Calculated properties

At the MS2 level, BaLaFeTaO6 in I-4 shows a mean atomic volume of 13 Å^3/atom.